First-principles data

Crystal; Case; Functional; Remark; Result
clean monoclinic ZrO2(-111) surface; "surface Zr atom (bonded to 6 O, and to Cl of the adsorbate; 1.1 Å below the adsorbate-free surface's top heavy atom; one of 2 alike) beside intact adsorbed TaCl5, surface coverage 0.75 nm⁻²"; HSE06 ΔSCF on r2SCAN+rVV10 geometries; "its lab check passed, but had no case like this; its calibration, in a metal, may not carry over; less sure for a transition metal in a compound"; core-level Zr 3d5/2 binding energy (from the vacuum level of the adsorbate-free surface, calibrated to one measured line) 186.86 eV
amorphous SiO2 with 4.1 OH per nm²; "band of the Si-O stretch of OH bonded to Si (the 2nd highest in wavenumber of 3 such; 2 modes per cell) at the reacting site before the step O-H* + O-SiMe2(NMe2)* → (O)2SiMe2* + HNMe2 (earlier: SiMe2(NMe2)2 binds at O-H and loses NMe2 as HNMe2), 1.5 nm² cell"; rev-vdW-DF2; "such values missed their lab check in r2SCAN+rVV10; one small patch, and a learned potential made the glass"; harmonic wavenumber (intensity-weighted mean) 968 cm-1
Cu(100) (clean surface); O atom (bonded to 2 O) of intact adsorbed O3, surface coverage 0.99 nm⁻²; PBEsol ΔSCF on r2SCAN+rVV10 geometries; "not checked against measurements; at best metastable, as a reacted form is lower"; core-level O 1s binding-energy shift (relative to O bonded to 2 O in gaseous O3, after adding the adsorbate-free surface's work function) -10.20 eV
bromellite (beryllium monoxide); As_{i} defect, charge state +3, free-carrier scattering neglected, defect concentration 1 × 10²⁰ cm⁻³, directionally averaged; PBEsol (partly with r2SCAN force constants) + T-matrix and Boltzmann transport; "the same calculation in r2SCAN missed its lab check on dopants that give free carriers; the defect's scattering is probably a little low"; lattice thermal conductivity at 300 K (with only the defect's force-constant change, as if it had no mass) 121 W/(m K)
O_N substitutional at an N dangling-bond site with two Si and one Ga neighbour, near a Si3N4/polar-face Al0.25Ga0.75N interface; 1.4 Å into amorphous Si3N4 from interface 1 (metal-polar Al0.25Ga0.75N(0001)/Si3N4); DFT (r2SCAN); "one site in one model; the defect moves or rebonds away from this site; not checked against measurements"; passivation reaction energy (negative if exothermic) exchanging atoms with O2 molecules and N2 molecules (Fermi level at mid-gap of Al0.25Ga0.75N) -2.96 eV
homogeneous gas reaction in which Ir(CH2CHCH2)(CO)3 oxidatively adds HI to afford IrH(CH2CHCH2)I(CO)3; -; r2SCAN-D4//ωB97X-D3(BJ); "the same calculation in ωB97M-V missed its lab check on transition metals' reaction enthalpies; the path may end in a higher isomer of the product"; reaction enthalpy at 298 K -58.6 kJ/mol
glassy In2O3; "O atom (bonded to 3 In; 2.73 Å from the defect) at interstitial H (charge -1; as a hydroxyl; nearest metals In at 2.4 Å, In at 2.5 Å, In at 2.7 Å, In at 2.9 Å and In at 2.9 Å)"; HSE06 on r2SCAN geometries; "such values missed their lab check; a learned potential made the glass; it may ionize in a larger cell; metals trap two of the electrons, and in HSE06 such forms are almost never as stable as charge +1; includes a lasting rearrangement of the glass"; quadrupole coupling C_Q of ¹⁷O 4.44 MHz
TiN(100) (clean surface); "surface Ti atom (bonded to 5 N and H; 0.1 Å below the adsorbate-free surface's top heavy atom) beside the adsorbed product of the step SiH2(NEt2)2 → SiH2(NEt2)* + NEt2*, surface coverage 0.86 nm⁻²"; RPBE ΔSCF on r2SCAN+rVV10 geometries; "its lab check passed, but had no case like this; the program warned about the relaxation's electronic state; its calibration, in a metal, may not carry over; the product may have lower forms"; core-level Ti 2p3/2 binding energy (from the Fermi level, calibrated to one measured line) 454.63 eV
clean Si(111) surface in its 2×2 reconstruction with adatoms; band of the bend of SiH bonded to four Si (2 modes per cell) at the reacting site after the step BH3(g) → BH2* + H* (at an adatom and the nearest rest atom (bare Si and bare Si)), slab model with a cell area of 1.5 nm²; rev-vdW-DF2; "not checked against measurements; the product may have lower forms"; infrared intensity (per cell, field normal to the surface) 0.0 km/mol
gas-phase ligand exchange W((CH3)3CN)2(N(CH3)2)2 + Si2H6 → WH((CH3)3CN)2(N(CH3)2) + CH3N(CH3)SiH2SiH3; -; PW6B95-D3(BJ)//ωB97X-D3(BJ); not checked against measurements; reaction enthalpy at 298 K 24.9 kJ/mol
an Al vacancy near the interface of pseudomorphic Al0.25Ga0.75N on GaN(0001); 6.1 Å into the Al0.25Ga0.75N from interface 2, the N face, (000-1), of GaN against Al0.25Ga0.75N, at a site bonded to 4 N; DFT (r2SCAN); "one site in one model; the defect moves or rebonds away from this site; the same calculation in HSE06 missed its lab check"; transition level above valence band of GaN (+3/0) 0.09 eV
monolayer SnSSe on monolayer HfSe2, Se-Sn-S from the bottom, in the stacking halfway between AbC AbC and AbC BcA; atomic planes listed from the bottom, A/B/C for anions, layers strained to share one in-plane unit cell; HSE06-D3(BJ) on r2SCAN+rVV10 geometries; not checked against measurements; electrostatic potential step (vacuum above minus below) -330.9 mV